Q: What does DFT (PBE) give for rhombohedral Na<sub>4</sub>(BO<sub>3</sub>)Cl [R3m]?
A: The calculated least direct gap is 2.37 eV.

Task: estimate the DFT (r2SCAN) result for rhombohedral Ra<sub>2</sub>LaBiO<sub>6</sub> [R3].
Answer: density 7.93 g/cm³, energy above competing phases 158 meV/atom and cohesive energy 4.99 eV/atom

Q: What does a fit to the RPA's screening (on r2SCAN's bands) give for monoclinic Mg3 S1 Se1 Te1 [Cc]?
A: The inverse range of the screening is 1.14 Å⁻¹.

Task: estimate the r2SCAN+rVV10 result for hexagonal NbMo<sub>3</sub>Mn<sub>3</sub> [P-6m2].
Answer: energy of formation 0.1 eV/atom

Q: What does DFT (r2SCAN) give for tetragonal Cu<sub>2</sub>MoSe<sub>4</sub> [I-42m]?
A: The net moment is 0.0 μB/atom.

Q: What does r2SCAN+U give for BaFeO2 [I4/mmm]?
A: The net moment is 0.0 μB/atom.

Q: What does PBEsol+DMFT at 600 K give for monoclinic Ca<sub>3</sub>MnO<sub>4</sub> [P2/c] (double counting: following, kelvin: 600)?
A: The magnetic ions' share of the states at the poorer edge of the gap by DMFT, taken as 0 if there is no gap or a wide band sets it is 12 % and the mean lasting moment of the Mn atoms by DMFT is 4.9 μB.

Task: estimate the r2SCAN+rVV10 result for Ni3S2Br2 [P63mc].
Answer: energy of formation -0.6 eV/atom